Relaxed structures from a DFT study of the Ga vacancy at the threading edge (a-type) dislocation in GaN (P63mc)

They can include metastable forms and reference structures, such as a clean host or a free molecule. Learned potentials proposed many of the starting structures, and made any amorphous part.

The defect in the dipole's cell (Ga339N340, charge -3), relaxed in r2SCAN:
679
Lattice="27.1075 0 -0.0001 1.6682 27.6389 -0.0003 0 0 10.3674" pbc="T T T"
Ga 16.173 0.243 -0.001
Ga 19.513 0.174 -0.001
Ga 22.859 0.223 -0.001
Ga 12.8 0.411 -0.001
Ga 26.248 0.373 -0.001
Ga 21.172 2.897 -0.001
Ga 19.549 5.63 0.001
Ga 22.761 5.648 0.001
Ga 18.021 8.421 0.004
Ga 21.132 8.386 0.006
Ga 24.237 8.454 0.004
Ga 19.592 11.16 0.008
Ga 22.66 11.176 0.008
Ga 16.562 11.303 0.003
Ga 25.679 11.359 0.002
Ga 21.129 13.874 0.02
Ga 18.137 14.037 0.004
Ga 24.117 14.074 0.004
Ga 15.152 14.266 0
Ga 27.093 14.351 0.001
Ga 16.799 17.016 0.013
Ga 25.469 17.069 0.016
Ga 13.777 17.211 0.002
Ga 1.4 17.277 0.003
Ga 4.494 17.393 0.001
Ga 7.608 17.417 0
Ga 10.711 17.353 0.001
Ga 12.416 20.069 -0.001
Ga 6.02 20.171 0
Ga 9.22 20.159 0
Ga 17.654 22.498 0.027
Ga 24.68 22.513 0.032
Ga 14.258 22.701 0
Ga 7.635 22.909 -0.001
Ga 10.926 22.855 -0.001
Ga 19.477 25.109 0.003
Ga 22.865 25.106 0.002
Ga 16.075 25.277 0.005
Ga 26.283 25.269 0.004
Ga 2.592 25.462 -0.001
Ga 12.685 25.471 0
Ga 9.313 25.625 -0.001
Ga 5.107 6.432 0.063
N 13.14 5.837 1.948
N 2.086 5.94 1.947
N 9.909 6.051 1.925
N 5.228 6.332 1.919
N 24.232 8.466 1.949
N 14.957 8.57 1.945
N 27.285 8.647 1.942
N 11.931 8.761 1.931
N 3.13 8.945 1.919
N 9.037 9.067 1.871
N 6.044 9.239 1.86
N 19.6 11.18 1.945
N 22.65 11.197 1.945
N 16.576 11.32 1.943
N 25.664 11.375 1.941
N 13.58 11.523 1.939
N 1.526 11.644 1.935
N 10.619 11.759 1.922
N 4.512 11.882 1.918
N 7.594 11.915 1.914
N 21.126 13.92 1.943
N 18.138 14.052 1.935
N 24.112 14.087 1.935
N 15.16 14.285 1.943
N 27.081 14.365 1.941
N 12.17 14.49 1.938
N 2.982 14.579 1.937
N 9.14 14.636 1.933
N 6.056 14.666 1.933
N 19.702 16.762 1.894
N 22.56 16.777 1.896
N 16.766 17.028 1.947
N 25.496 17.079 1.949
N 13.762 17.23 1.943
N 1.411 17.289 1.942
N 4.497 17.403 1.943
N 7.608 17.428 1.943
N 10.707 17.368 1.944
N 18.567 19.72 1.858
N 23.713 19.74 1.859
N 15.501 19.935 1.93
N 26.801 19.967 1.928
N 2.846 20.101 1.945
N 12.374 20.075 1.946
N 6.028 20.169 1.949
N 9.209 20.159 1.95
N 21.153 22.364 1.932
N 16.176 0.221 1.965
N 19.514 0.155 1.965
N 22.858 0.2 1.964
N 26.247 0.342 1.963
N 12.802 0.379 1.966
N 2.556 0.536 1.964
N 9.403 0.564 1.966
N 5.99 0.728 1.974
N 17.887 2.901 1.961
N 21.173 2.884 1.961
N 14.586 2.999 1.96
N 24.481 2.951 1.961
N 0.73 3.096 1.961
N 11.236 3.166 1.96
N 4.162 3.315 1.965
N 7.803 3.384 1.959
N 19.551 5.628 1.957
N 22.761 5.645 1.956
N 16.346 5.694 1.956
N 25.978 5.749 1.954
N 18.029 8.434 1.95
N 21.133 8.395 1.951
N 17.634 22.465 1.978
N 24.708 22.477 1.975
N 14.234 22.69 1.959
N 28.118 22.699 1.956
N 4.343 22.846 1.958
N 10.918 22.839 1.96
N 7.633 22.893 1.959
N 19.474 25.092 1.972
N 22.868 25.088 1.97
N 26.29 25.242 1.965
N 16.07 25.251 1.968
N 2.594 25.432 1.961
N 12.679 25.444 1.964
N 5.976 25.592 1.965
N 9.313 25.595 1.966
Ga 3.863 5.168 2.55
Ga 4.726 8.06 2.547
Ga 19.522 2 2.592
Ga 22.839 2.041 2.592
Ga 16.209 2.067 2.592
Ga 12.866 2.226 2.593
Ga 26.195 2.178 2.591
Ga 2.501 2.381 2.591
Ga 9.489 2.402 2.609
Ga 5.999 2.622 2.601
Ga 17.925 4.742 2.594
Ga 21.158 4.723 2.594
Ga 14.692 4.842 2.591
Ga 24.401 4.789 2.591
Ga 0.551 4.934 2.581
Ga 11.462 5.012 2.587
Ga 16.443 7.532 2.596
Ga 19.567 7.464 2.598
Ga 22.705 7.481 2.598
Ga 25.824 7.584 2.595
Ga 13.361 7.672 2.591
Ga 1.782 7.769 2.586
Ga 10.335 7.864 2.584
Ga 21.129 10.223 2.6
Ga 18.046 10.263 2.598
Ga 24.209 10.296 2.598
Ga 15.009 10.407 2.592
Ga 27.239 10.484 2.59
Ga 12.011 10.598 2.583
Ga 3.102 10.756 2.581
Ga 9.066 10.87 2.579
Ga 6.06 10.996 2.584
Ga 19.595 12.995 2.602
Ga 22.666 13.012 2.601
Ga 16.579 13.151 2.592
Ga 25.678 13.206 2.592
Ga 13.597 13.363 2.589
Ga 1.544 13.472 2.59
Ga 10.613 13.574 2.587
Ga 4.542 13.68 2.59
Ga 7.593 13.71 2.585
Ga 21.135 15.719 2.592
Ga 18.155 15.871 2.591
Ga 24.116 15.906 2.593
Ga 15.197 16.126 2.594
Ga 27.072 16.201 2.596
Ga 12.194 16.321 2.591
Ga 2.984 16.4 2.592
Ga 6.059 16.482 2.59
Ga 9.143 16.453 2.59
Ga 16.958 18.879 2.56
Ga 25.331 18.929 2.561
Ga 1.304 19.123 2.582
Ga 13.897 19.069 2.583
Ga 4.453 19.232 2.587
Ga 10.77 19.199 2.587
Ga 7.616 19.256 2.588
Ga 19.479 21.342 2.64
Ga 22.795 21.341 2.644
Ga 15.878 21.746 2.577
Ga 26.457 21.778 2.574
Ga 2.711 21.93 2.584
Ga 12.538 21.905 2.585
Ga 6 22.003 2.588
Ga 9.263 21.994 2.588
Ga 21.167 24.188 2.574
Ga 17.737 24.293 2.583
Ga 24.607 24.296 2.58
Ga 14.33 24.523 2.588
Ga 28.036 24.528 2.584
Ga 4.317 24.687 2.588
Ga 7.646 24.739 2.589
Ga 10.965 24.684 2.59
Ga 19.495 26.941 2.59
Ga 22.86 26.935 2.59
Ga 16.12 27.093 2.592
Ga 26.249 27.075 2.59
Ga 2.558 27.27 2.59
Ga 12.73 27.288 2.596
Ga 5.979 27.453 2.589
Ga 9.335 27.457 2.592
Ga 8.385 5.092 2.681
Ga 7.492 8.404 2.671
Ga 19.781 18.519 2.657
Ga 22.503 18.531 2.658
N 21.139 19.886 2.985
N 17.935 4.748 4.547
N 21.159 4.732 4.548
N 14.716 4.845 4.543
N 24.39 4.798 4.545
N 0.518 4.935 4.535
N 11.493 5.013 4.53
N 3.771 5.143 4.504
N 8.312 5.175 4.504
N 16.453 7.522 4.539
N 19.571 7.459 4.543
N 22.703 7.476 4.542
N 25.814 7.572 4.536
N 13.383 7.654 4.53
N 1.759 7.751 4.527
N 10.376 7.837 4.506
N 4.671 8.095 4.462
N 7.489 8.114 4.457
N 18.043 10.245 4.538
N 21.132 10.207 4.539
N 24.218 10.276 4.537
N 15.001 10.381 4.533
N 27.253 10.457 4.531
N 12.01 10.583 4.523
N 3.104 10.751 4.513
N 9.053 10.829 4.505
N 6.068 10.954 4.502
N 19.588 12.965 4.534
N 22.68 12.981 4.534
N 16.549 13.105 4.53
N 25.716 13.158 4.529
N 13.583 13.342 4.532
N 1.562 13.454 4.529
N 10.6 13.555 4.526
N 4.554 13.66 4.523
N 7.588 13.694 4.517
N 21.14 15.667 4.516
N 18.093 15.778 4.517
N 24.185 15.813 4.518
N 15.178 16.101 4.535
N 27.096 16.177 4.534
N 12.179 16.303 4.535
N 2.999 16.384 4.534
N 9.136 16.442 4.533
N 6.063 16.472 4.532
N 19.57 18.327 4.54
N 22.72 18.346 4.544
N 16.875 18.856 4.511
N 25.415 18.908 4.512
N 1.342 19.112 4.535
N 13.859 19.054 4.536
N 4.466 19.229 4.54
N 10.756 19.193 4.541
N 7.615 19.255 4.541
N 6.001 22.015 4.55
N 19.527 2.017 4.554
N 16.22 2.082 4.553
N 22.837 2.062 4.553
N 12.883 2.244 4.553
N 26.185 2.205 4.551
N 2.481 2.407 4.555
N 9.496 2.429 4.568
N 5.976 2.658 4.572
N 19.234 21.492 4.613
N 23.076 21.512 4.607
N 15.839 21.756 4.556
N 26.496 21.792 4.553
N 2.72 21.946 4.55
N 12.528 21.917 4.552
N 9.259 22.004 4.551
N 21.17 24.171 4.563
N 17.724 24.362 4.555
N 24.623 24.372 4.551
N 14.323 24.556 4.555
N 28.044 24.568 4.551
N 4.321 24.714 4.554
N 10.959 24.707 4.556
N 7.644 24.758 4.555
N 19.504 26.96 4.559
N 22.859 26.957 4.558
N 16.122 27.126 4.557
N 26.252 27.115 4.554
N 2.556 27.304 4.554
N 12.731 27.314 4.56
N 5.976 27.479 4.56
N 9.33 27.483 4.562
Ga 21.137 19.313 4.938
Ga 16.174 0.24 5.183
Ga 19.513 0.17 5.183
Ga 22.857 0.22 5.182
Ga 12.799 0.415 5.184
Ga 26.248 0.374 5.182
Ga 2.561 0.575 5.181
Ga 9.404 0.617 5.196
Ga 5.997 0.775 5.185
Ga 17.885 2.912 5.182
Ga 21.171 2.896 5.183
Ga 14.584 3.016 5.18
Ga 24.479 2.967 5.181
Ga 0.726 3.118 5.179
Ga 11.237 3.204 5.178
Ga 4.158 3.354 5.185
Ga 7.826 3.497 5.218
Ga 19.548 5.628 5.184
Ga 22.758 5.646 5.184
Ga 16.343 5.691 5.181
Ga 25.971 5.748 5.179
Ga 13.136 5.827 5.177
Ga 2.049 5.934 5.177
Ga 9.9 6.04 5.18
Ga 18.022 8.418 5.188
Ga 21.132 8.383 5.19
Ga 14.944 8.545 5.185
Ga 24.237 8.451 5.188
Ga 27.293 8.622 5.184
Ga 11.92 8.731 5.176
Ga 3.133 8.936 5.173
Ga 8.98 8.969 5.181
Ga 6.116 9.135 5.174
Ga 19.593 11.155 5.193
Ga 22.66 11.171 5.193
Ga 16.552 11.283 5.188
Ga 25.692 11.338 5.188
Ga 13.559 11.493 5.18
Ga 1.55 11.621 5.18
Ga 10.588 11.711 5.179
Ga 4.546 11.838 5.18
Ga 7.595 11.867 5.169
Ga 21.13 13.882 5.187
Ga 18.099 13.99 5.191
Ga 24.156 14.024 5.192
Ga 15.139 14.256 5.181
Ga 27.106 14.34 5.182
Ga 12.149 14.459 5.182
Ga 3.007 14.552 5.183
Ga 6.066 14.64 5.18
Ga 9.128 14.606 5.18
Ga 19.643 16.612 5.225
Ga 22.624 16.631 5.228
Ga 16.756 17.013 5.166
Ga 25.509 17.066 5.166
Ga 13.747 17.212 5.184
Ga 1.428 17.276 5.184
Ga 4.506 17.391 5.184
Ga 7.608 17.416 5.184
Ga 10.698 17.352 5.184
Ga 18.476 19.705 5.229
Ga 23.806 19.732 5.23
Ga 15.466 19.935 5.186
Ga 26.837 19.973 5.185
Ga 2.861 20.108 5.184
Ga 12.36 20.077 5.185
Ga 6.032 20.174 5.184
Ga 9.206 20.162 5.185
Ga 17.614 22.521 5.178
Ga 24.715 22.532 5.17
Ga 14.232 22.721 5.183
Ga 28.118 22.734 5.18
Ga 4.346 22.871 5.182
Ga 7.635 22.915 5.184
Ga 10.916 22.864 5.183
Ga 19.474 25.097 5.181
Ga 22.868 25.096 5.18
Ga 16.068 25.286 5.184
Ga 26.29 25.276 5.181
Ga 2.596 25.468 5.182
Ga 12.678 25.482 5.187
Ga 5.981 25.626 5.183
Ga 9.312 25.632 5.185
Ga 4.957 6.423 5.265
Ga 21.164 22.307 5.255
N 21.128 19.552 6.807
N 16.176 0.219 7.149
N 19.514 0.154 7.148
N 22.858 0.199 7.147
N 26.246 0.34 7.146
N 12.801 0.381 7.149
N 2.553 0.531 7.147
N 17.889 2.899 7.145
N 21.172 2.883 7.145
N 24.478 2.949 7.144
N 14.59 2.995 7.145
N 0.721 3.092 7.145
N 11.242 3.166 7.146
N 19.554 5.627 7.14
N 22.756 5.644 7.14
N 16.36 5.692 7.139
N 25.96 5.747 7.137
N 13.179 5.831 7.136
N 2.033 5.93 7.135
N 10.039 6.049 7.11
N 5.042 6.339 7.082
N 18.032 8.432 7.134
N 21.133 8.394 7.135
N 24.23 8.465 7.132
N 14.964 8.569 7.13
N 27.281 8.645 7.126
N 11.952 8.773 7.115
N 3.121 8.956 7.1
N 9.001 9.023 7.092
N 6.123 9.138 7.078
N 19.599 11.176 7.129
N 22.651 11.193 7.128
N 16.572 11.313 7.129
N 25.669 11.368 7.128
N 13.579 11.525 7.124
N 1.53 11.646 7.119
N 10.601 11.744 7.113
N 4.541 11.849 7.108
N 7.597 11.899 7.096
N 21.127 13.91 7.112
N 18.125 14.034 7.127
N 24.125 14.071 7.127
N 15.155 14.281 7.126
N 27.087 14.361 7.124
N 12.162 14.485 7.123
N 2.995 14.567 7.122
N 9.135 14.63 7.118
N 6.06 14.659 7.118
N 19.671 16.699 7.134
N 22.589 16.721 7.135
N 16.752 17.025 7.114
N 25.509 17.076 7.113
N 13.75 17.229 7.128
N 1.423 17.286 7.127
N 4.501 17.4 7.128
N 7.608 17.426 7.128
N 10.702 17.367 7.128
N 15.466 19.932 7.137
N 26.83 19.962 7.135
N 2.858 20.102 7.135
N 12.36 20.077 7.136
N 6.03 20.169 7.136
N 9.205 20.16 7.136
N 17.611 22.505 7.146
N 24.721 22.515 7.139
N 14.229 22.698 7.145
N 28.119 22.703 7.141
N 4.344 22.848 7.142
N 10.916 22.845 7.144
N 7.634 22.897 7.144
N 22.872 25.089 7.15
N 26.294 25.246 7.146
N 2.594 25.431 7.145
N 5.976 25.596 7.149
N 9.393 0.606 7.16
N 5.988 0.739 7.159
N 4.142 3.312 7.152
N 7.772 3.476 7.167
N 18.441 19.762 7.162
N 23.831 19.787 7.163
N 21.168 22.344 7.197
N 19.472 25.091 7.151
N 16.065 25.258 7.15
N 12.673 25.458 7.15
N 9.313 25.604 7.151
Ga 19.813 18.545 7.646
Ga 10.351 7.854 7.748
Ga 4.715 8.072 7.746
Ga 22.457 18.572 7.65
Ga 19.285 21.48 7.736
Ga 23.041 21.514 7.742
Ga 19.522 1.999 7.776
Ga 22.838 2.04 7.776
Ga 16.21 2.066 7.775
Ga 12.861 2.228 7.775
Ga 26.191 2.175 7.775
Ga 2.494 2.374 7.774
Ga 9.441 2.499 7.784
Ga 6.016 2.652 7.776
Ga 17.931 4.741 7.778
Ga 21.158 4.722 7.779
Ga 14.709 4.84 7.775
Ga 24.392 4.787 7.777
Ga 0.522 4.927 7.772
Ga 11.476 5.011 7.774
Ga 3.792 5.15 7.763
Ga 8.111 5.506 7.812
Ga 16.447 7.53 7.78
Ga 19.569 7.463 7.782
Ga 22.704 7.48 7.782
Ga 25.821 7.583 7.778
Ga 13.367 7.667 7.773
Ga 1.78 7.767 7.766
Ga 7.5 7.885 7.78
Ga 21.129 10.221 7.784
Ga 18.046 10.261 7.782
Ga 24.211 10.294 7.782
Ga 15.004 10.404 7.777
Ga 27.244 10.481 7.775
Ga 12.006 10.6 7.767
Ga 3.106 10.759 7.767
Ga 9.038 10.801 7.757
Ga 6.098 10.908 7.75
Ga 19.596 12.992 7.782
Ga 22.665 13.009 7.782
Ga 16.57 13.142 7.78
Ga 25.687 13.198 7.78
Ga 13.592 13.362 7.772
Ga 1.549 13.471 7.774
Ga 10.603 13.559 7.769
Ga 4.556 13.654 7.77
Ga 7.592 13.69 7.768
Ga 21.136 15.698 7.793
Ga 18.122 15.853 7.783
Ga 24.146 15.892 7.783
Ga 15.19 16.124 7.769
Ga 27.079 16.198 7.77
Ga 12.186 16.316 7.774
Ga 2.992 16.391 7.775
Ga 9.14 16.447 7.774
Ga 6.061 16.475 7.774
Ga 16.909 18.852 7.8
Ga 25.375 18.899 7.799
Ga 1.323 19.117 7.779
Ga 13.875 19.065 7.779
Ga 4.46 19.229 7.776
Ga 10.763 19.197 7.776
Ga 7.616 19.254 7.775
Ga 15.86 21.743 7.765
Ga 26.473 21.772 7.763
Ga 2.713 21.93 7.77
Ga 12.535 21.908 7.771
Ga 6.001 22.004 7.773
Ga 9.262 21.996 7.773
Ga 21.168 24.203 7.775
Ga 17.725 24.327 7.777
Ga 24.619 24.333 7.775
Ga 14.323 24.532 7.775
Ga 28.039 24.529 7.773
Ga 4.319 24.689 7.773
Ga 7.647 24.744 7.774
Ga 10.964 24.69 7.775
Ga 19.496 26.944 7.774
Ga 22.859 26.938 7.773
Ga 16.115 27.099 7.777
Ga 26.251 27.079 7.775
Ga 2.558 27.268 7.775
Ga 12.717 27.311 7.778
Ga 5.982 27.459 7.773
Ga 9.337 27.473 7.774
N 20.337 18.485 9.606
N 21.941 18.498 9.609
N 19.527 2.021 9.738
N 16.219 2.084 9.737
N 22.84 2.065 9.737
N 12.883 2.241 9.738
N 26.188 2.206 9.736
N 2.487 2.411 9.74
N 9.502 2.42 9.745
N 21.161 4.734 9.733
N 14.715 4.846 9.731
N 17.935 4.75 9.733
N 24.396 4.801 9.731
N 0.533 4.941 9.728
N 11.487 5.014 9.732
N 3.816 5.166 9.723
N 8.272 5.17 9.701
N 16.453 7.525 9.724
N 19.57 7.461 9.727
N 22.704 7.478 9.726
N 25.813 7.575 9.72
N 13.383 7.659 9.715
N 1.753 7.757 9.707
N 10.37 7.831 9.691
N 4.661 8.098 9.662
N 7.45 8.1 9.691
N 18.043 10.249 9.722
N 21.131 10.211 9.724
N 24.217 10.281 9.721
N 15.01 10.394 9.718
N 27.242 10.47 9.716
N 12.013 10.584 9.71
N 3.097 10.755 9.702
N 9.05 10.837 9.689
N 6.06 10.988 9.67
N 19.592 12.969 9.715
N 22.676 12.985 9.716
N 16.579 13.139 9.719
N 25.685 13.195 9.719
N 13.596 13.349 9.717
N 1.548 13.463 9.714
N 10.606 13.56 9.709
N 4.545 13.673 9.704
N 7.589 13.703 9.702
N 21.14 15.632 9.704
N 18.174 15.863 9.713
N 24.104 15.903 9.714
N 15.221 16.115 9.717
N 27.054 16.193 9.717
N 12.2 16.309 9.72
N 2.978 16.393 9.718
N 9.143 16.447 9.717
N 6.057 16.478 9.717
N 17.154 18.835 9.732
N 25.141 18.886 9.732
N 1.245 19.113 9.729
N 13.961 19.053 9.731
N 4.435 19.231 9.728
N 10.789 19.194 9.729
N 7.616 19.256 9.728
N 19.323 21.534 9.719
N 23.001 21.559 9.721
N 15.886 21.743 9.734
N 26.453 21.779 9.73
N 2.703 21.94 9.733
N 12.547 21.91 9.735
N 5.997 22.012 9.734
N 9.265 22.001 9.735
N 21.17 24.218 9.744
N 17.736 24.349 9.747
N 24.613 24.36 9.743
N 14.334 24.541 9.74
N 28.035 24.555 9.737
N 4.316 24.707 9.738
N 10.964 24.699 9.741
N 7.644 24.753 9.739
N 19.501 26.968 9.742
N 22.862 26.965 9.741
N 16.124 27.12 9.742
N 26.251 27.111 9.739
N 2.556 27.301 9.739
N 12.736 27.304 9.742
N 5.975 27.475 9.744
N 9.331 27.476 9.746
N 5.984 2.648 9.755
Ga 7.847 3.485 10.338
Ga 9.85 6.025 10.303
Ga 8.95 8.968 10.295
Ga 6.114 9.178 10.297
Ga 10.588 11.713 10.349
Ga 7.593 11.875 10.343
Ga 19.745 16.735 10.339
Ga 22.522 16.752 10.341
Ga 18.891 19.725 10.335
Ga 23.401 19.749 10.335
Ga 21.16 22.326 10.34
Ga 2.563 0.576 10.365
Ga 9.41 0.608 10.36
Ga 5.998 0.77 10.362
Ga 17.884 2.914 10.366
Ga 14.582 3.017 10.362
Ga 24.482 2.969 10.365
Ga 0.733 3.121 10.363
Ga 11.232 3.201 10.35
Ga 4.176 3.357 10.363
Ga 16.342 5.693 10.365
Ga 13.131 5.831 10.351
Ga 25.98 5.752 10.364
Ga 2.08 5.947 10.357
Ga 14.945 8.552 10.365
Ga 27.29 8.63 10.365
Ga 11.909 8.727 10.353
Ga 3.129 8.935 10.359
Ga 13.561 11.496 10.363
Ga 1.544 11.626 10.364
Ga 4.537 11.852 10.352
Ga 12.157 14.463 10.365
Ga 2.997 14.56 10.366
Ga 6.062 14.645 10.361
Ga 9.132 14.61 10.361
Ga 15.626 19.912 10.362
Ga 26.683 19.951 10.361
Ga 2.808 20.1 10.366
Ga 28.095 22.715 10.366
Ga 4.337 22.863 10.366
Ga 5.979 25.621 10.365
